Computed values

Crystal; Space group; Case; Functional; Remark; Result
tetragonal La8Zn; I4/mmm; -; vdW-DF; -; near-Fermi-level density of states (DOS, window half-width ≈ 0.2 eV) 1.505 states/eV per atom
triclinic CaAsSe3; P1; Sb_Se (site 4 of 6), 1 in every 18 substituted; r²SCAN; -; "calculated largest E_g near the Fermi energy 0.660 eV; calculated E_LUMO − E_HOMO 0.000 eV"
monoclinic Pb3Se2Te; C2/m; -; r²SCAN; -; volume 31.3 Å3/atom
BaZrNb2O8; P-3m1; (10-10) surface, 5.1 Å film; HSE; -; electron affinity χ 4.58 eV
(101)-oriented tetragonal Rb2Hg2SnI4 surface; I4/mmm; film thickness 12.5 Å; rMS-RPBEl; doubtful: it includes the strain energy of another functional's geometry; surface energy 0.01 J/m^2
K2CdSbH; P21/m; (100) surface, 21.2 Å film; GGA-PBEsol; -; calculated bandgap energy 0.84 eV
monoclinic ZnWO4 (zinc tungstate); P2/c; S_O (2-fold site), 1 in every 16 substituted; r²SCAN; -; "lattice constant a 4.805 Å; cell parameter along the b axis 6.610 Å; cell parameter along the c axis 4.819 Å; average nearest-neighbor distance at the doped site 2.237 Å; relative change in mean atomic volume 16.14 %"
BaAu2SiSe4; I222; -; GGA-PBEsol; -; frequency of the lowest Γ-point optical mode (negative values denote imaginary frequencies) 23.79 cm^-1
tetragonal HfTiPd; P4/mmm; -; r²SCAN; -; "lattice constant a 3.176 Å; density 10.46 g/cm3; ⟨d_NN⟩ 2.806 Å; average nearest-neighbor distance around Hf (CN = 14) 3.062 Å"
(11-20)-oriented hexagonal Ti4GaC2As surface; P-6m2; film thickness 7.7 Å; HSE; -; WF 3.67 eV
(111)-oriented cubic CoPt3 surface; Pm-3m; film thickness 11.1 Å; r²SCAN; doubtful; surface energy 1.74 J/m^2
tetragonal Fr2CuF5; P4/mmm; V_F (q = 0) (5-fold site), 32 atoms per supercell; r2SCAN+D4; -; "near-Fermi-level density of states (DOS, window half-width ≈ 0.4 eV) 0.078 states/eV per atom; electron spin polarization in an energy window around E_F -57.09 %; net spin magnetisation per cell 7 μ_B; largest local spin magnetic moment μ_spin 1.173 μ_B"